Computed values

At the Meep, on r²SCAN level, Ni3W3B2 (space group P-62m, No. 189) shows a wire-grid extinction ratio at 365 nm of 36.2 dB and a wire-grid transmittance at 365 nm of 65 %. At the Meep, on r²SCAN level, SrGe3Si4 (space group P-3m1, No. 164) shows a wire-grid extinction ratio at 365 nm of 58.8 dB and a wire-grid transmittance at 365 nm of 57 %. According to Meep, on r²SCAN, Zn2IrOs3Ta2 (space group P-4m2, No. 115) has a wire-grid extinction ratio at 365 nm of 48.8 dB and a wire-grid transmittance at 365 nm of 57 %. According to Meep, on r²SCAN, Sc3Os3BeGe2 (space group P-62m) has a wire-grid extinction ratio at 365 nm of 48.0 dB and a wire-grid transmittance at 365 nm of 60 %. According to Meep, on r²SCAN, ReW2Ti3Si12 (space group P6422, No. 181) (remark: a lower bound) has a wire-grid extinction ratio at 365 nm of 67.6 dB. At the Meep, on PBEsol level, MoTa2CN2 (space group P3m1, No. 156) (gap: HSE06, wavelength: 365, period: 100, width: 30, height: 150) shows a wire-grid extinction ratio at 365 nm of 57.8 dB and a wire-grid transmittance at 365 nm of 58 %. According to Meep, on r²SCAN, ReCoSi3 (space group Pbcn) has a wire-grid extinction ratio at 365 nm of 42.7 dB and a wire-grid transmittance at 365 nm of 59 %. At the Meep, on r²SCAN level, Bi2Ir5RhTi2Hf4Sb4 (space group P21/m, No. 11) shows a wire-grid extinction ratio at 365 nm of 37.5 dB and a wire-grid transmittance at 365 nm of 64 %.